Simulation summary

amorphous SiO2 with 4.1 OH/nm², band of the antisymmetric C-H stretch of CH3 bonded to N (the higher in wavenumber of 2 such; one mode per cell) at the reacting site after the step (O)2Hf(NEtMe)2* + H2O → (O)2Hf(NEtMe)(OH)* + HNEtMe (earlier: Hf(NEtMe)4 binds at O-H and loses NEtMe as HNEtMe, then the grafted group loses NEtMe as HNEtMe to another O-H), in-plane cell area of 1.5 nm² by PBEsol (remark: not checked against measurements; one small patch, and a learned potential made the glass; the product may have lower forms) => infrared intensity (per cell, field normal to the surface) 0.1 km/mol